Calculated properties

Sb3Te2Se2 [C2/m], (001) surface, 14.3 Å film | HISS | work function φ: 4.15 eV
Ta2Nb2Ru [I4/mmm], (001) surface, 16.3 Å film | r2SCAN+SOC | work function φ: 4.04 eV
ZrPd<sub>4</sub>Zn<sub>5</sub> (110) surface [P4/mmm], 4.3 Å thick film | GGA-PBEsol | work function φ: 4.55 eV
FePd2Zn, (110) film, about 8 Å thick, with In for the outermost Zn | HSE | work function φ: 4.32 eV
ScRhAu<sub>2</sub> (100) surface [I4/mmm], 5.8 Å thick film | GGA-PBEsol | work function φ: 4.57 eV
Cd4FeOSe4 [I-4], (100) surface, 18.1 Å film | v2-sregTM | work function φ: 5.11 eV
YFe6Si6 [P6/mmm], (10-11) surface, 3.7 Å film | r2SCAN+rVV10 | work function φ: 4.68 eV
ZrNi<sub>3</sub>Ge<sub>2</sub> (10-10) surface [P6<sub>3</sub>/mmc], 10.3 Å thick film | LDA | work function φ: 4.76 eV
CaLa<sub>4</sub>Te<sub>5</sub> (001) surface [I4/mmm], 16.0 Å thick film | HSE | work function φ: 2.95 eV
HfOsAs [P-62m], (10-10) surface, 16.9 Å film | GGA-PBEsol | work function φ: 3.94 eV
SrCu, (11-20) surface slab, t ≈ 8 Å, outermost Cu atoms replaced with Li | HSEsol | work function φ: 2.97 eV
PdNi<sub>3</sub> (11-20) surface [R-3m], 3.9 Å thick film | LDA | work function φ: 4.59 eV
CaRuNiSi2 [I-4m2], (100) surface, 7.9 Å film | GGA-PBEsol | work function φ: 4.21 eV
Pb<sub>3</sub>Sn<sub>3</sub>SeTe<sub>5</sub> (110) surface [P2/m], 3.9 Å thick film | mBEEF | work function φ: 4.35 eV
Sc<sub>2</sub>SiSe (010) surface [Cmcm], 10.4 Å thick film | r2SCAN+SOC | work function φ: 3.51 eV
Sr<sub>2</sub>Cu<sub>3</sub>Al<sub>6</sub>, (10-10) surface slab, thickness t ≈ 13 Å (ordered-cell indices), Ag substitution at the outermost Cu sites | r²SCAN | work function φ: 3.19 eV